DFT results

At the r2SCAN+D3(BJ) level, TiZrSnS6 (#8) (-0.8% biaxial strain parallel to (001)) shows a strain energy of 0.834 meV per atom and an average of the two in-plane principal stresses (tension taken as positive) of -0.768 GPa.
According to rigid-ion Morse (force field), zinc silicate phase III (-0.5% biaxial strain parallel to (010)) has a strain energy of 0.216 meV per atom and an average of the two in-plane principal stresses (tension taken as positive) of -0.551 GPa.
At the GGA-PBEsol level, zinc oxide (#216) (-2.4% [001] uniaxial strain) shows a strain energy of 1.155 meV per atom and a σ (uniaxial, tension positive) of -1.205 GPa.
At the r2SCAN+D3(BJ)-ATM level, K3NaMoWO8 (P3m1) (-0.5% uniaxial strain along [11-20]) shows a strain energy of 0.066 meV per atom and a σ (uniaxial, tension positive) of -0.244 GPa.
According to PBEsol+D3(BJ), GaAl3AsSb3 (P3m1) (+2.4% uniaxial strain along [0001]) has a strain energy of 5.275 meV per atom and a σ (uniaxial, tension positive) of 2.626 GPa.
At the r²SCAN level, silica (#14) (-1.6% biaxial strain parallel to (001)) shows a strain energy of 0.270 meV per atom and an average of the two in-plane principal stresses (tension taken as positive) of -0.340 GPa.
According to r²SCAN, SrCaBi2O6 (R3) (-1.5% biaxial strain in the (10-10) plane) has a strain energy of 2.945 meV per atom and an average of the two in-plane principal stresses (tension taken as positive) of -2.106 GPa.
According to GGA-PBEsol, Na2TaBiO6 (#146) (-0.8% biaxial strain parallel to (10-10)) has a strain energy of 1.222 meV per atom and an average of the two in-plane principal stresses (tension taken as positive) of -1.994 GPa.
At the DFT-LDA level, triiron silicide (#225) (uniaxial ε_[001] = -2.4%, ε_⊥ = 0) (remark: doubtful) shows a strain energy of 7.004 meV per atom.
At the DFT-LDA level, N (P63/mmc) (+4.5% uniaxial strain along [11-20]) shows a strain energy of 0.099 meV per atom and a σ (uniaxial, tension positive) of 0.064 GPa.
According to r2SCAN+D4, Ba2CaO3 (#15) (strained +3.6% in shear between [001] and [010]) has a strain energy of 2.122 meV per atom and a tangential stress of 0.934 GPa.
At the rev-vdW-DF2 level, dihafnium sulfide (#194) (-1.5% biaxial strain parallel to (0001)) shows a strain energy of 6.139 meV per atom and an average of the two in-plane principal stresses (tension taken as positive) of -3.433 GPa.
According to MACE-MPA-0 (machine-learned potential), Cd2SnO4 (Pbam) (-1.2% biaxial strain in the (100) plane) has a strain energy of 2.633 meV per atom and an average of the two in-plane principal stresses (tension taken as positive) of -2.704 GPa.
According to r²SCAN, In3AlPAs3 (R3m) (-3% uniaxial strain along [1-100]) has a strain energy of 6.679 meV per atom and a σ (uniaxial, tension positive) of -2.663 GPa.
At the PET-OMat-S (machine-learned potential) level, RuCo2NiSi8 (P4/mmm) (+2% biaxial strain in the (001) plane) shows a strain energy of 6.475 meV per atom and an average of the two in-plane principal stresses (tension taken as positive) of 3.755 GPa.
According to r²SCAN, Fr4Na4Te3Se (#107) (+3% [110] uniaxial strain) has a strain energy of 2.452 meV per atom and a σ (uniaxial, tension positive) of 0.659 GPa.
According to GGA-PBEsol, Pb3CdS2Se2 (#160) (strained +2.4% in shear between [11-20] and [1-100]) has a strain energy of 1.004 meV per atom and a tangential stress of 0.529 GPa.
At the GAM level, Al2AsSb (#115) (-1% [110] uniaxial strain) shows a strain energy of 0.581 meV per atom and a σ (uniaxial, tension positive) of -0.641 GPa.
At the GGA-PBEsol level, stannite-type Cu2HgSnTe4 (+0.75% biaxial strain parallel to (001)) shows a strain energy of 0.544 meV per atom and an average of the two in-plane principal stresses (tension taken as positive) of 0.397 GPa.
At the GGA-PBEsol level, MgSc2GeO6 (#164) (-0.8% biaxial strain parallel to (0001)) shows a strain energy of 0.835 meV per atom and an average of the two in-plane principal stresses (tension taken as positive) of -1.438 GPa.
At the PET-OMAD-S (machine-learned potential) level, Nb2V3Al (#166) (-1.2% biaxial strain parallel to (11-20)) shows a strain energy of 2.918 meV per atom and an average of the two in-plane principal stresses (tension taken as positive) of -2.707 GPa.
According to rev-vdW-DF2, AlTe (R-3m) (+1.5% biaxial strain in the (0001) plane, other dimensions held) has a strain energy of 3.643 meV per atom and an average of the two in-plane principal stresses (tension taken as positive) of 1.198 GPa.
According to optB86b-vdW, SnGeSTe (#6) (+0.5% biaxial strain parallel to (100)) has a strain energy of 0.277 meV per atom and an average of the two in-plane principal stresses (tension taken as positive) of 0.330 GPa.
According to DFT-LDA, Cs2H2FCl3 (#42) (uniaxial ε_[100] = +2.4%, ε_⊥ = 0) has a strain energy of 1.147 meV per atom and a σ (uniaxial, tension positive) of 0.603 GPa.
According to r²SCAN, BaMn2Sb2 (#139) (+2% [100] uniaxial strain) (remark: not the ground state; doubtful) has a strain energy of 2.156 meV per atom and a σ (uniaxial, tension positive) of 1.184 GPa.
According to SevenNet-l3i5+D3(BJ) (machine-learned potential), Ba4PBiO (#107) (strained +0.75% in shear between [100] and [001]) has a strain energy of -0.984 meV per atom and a tangential stress of -0.173 GPa.
According to rev-vdW-DF2, As2Se3 (P-3m1) (+0.8% biaxial strain in the (0001) plane) has a strain energy of 1.087 meV per atom and an average of the two in-plane principal stresses (tension taken as positive) of 0.893 GPa.
According to GGA-PBEsol, Mg2ScTaO6 (R3) (+1.5% biaxial strain in the (0001) plane, other dimensions held) has a strain energy of 6.305 meV per atom and an average of the two in-plane principal stresses (tension taken as positive) of 5.959 GPa.
According to GGA-PBEsol, Ga2AlNP2 (#156) ((0001) biaxial strain, ε_∥ = +3%, ε_⊥ = 0) has a strain energy of 20.21 meV per atom and an average of the two in-plane principal stresses (tension taken as positive) of 5.989 GPa.
According to r²SCAN, palmierite-type barium orthovanadate (+1.5% [1-100] uniaxial strain) has a strain energy of 0.871 meV per atom and a σ (uniaxial, tension positive) of 1.167 GPa.
At the GGA-PBEsol level, tantalum pentoxide (#59) (-1.5% [010] uniaxial strain) shows a strain energy of 2.391 meV per atom and a σ (uniaxial, tension positive) of -3.697 GPa.
At the HISS level, Mg4Mn4Si3Ge (#107) (+1% [110] uniaxial strain) (remark: not the ground state; doubtful) shows a strain energy of 0.555 meV per atom and a σ (uniaxial, tension positive) of 1.071 GPa.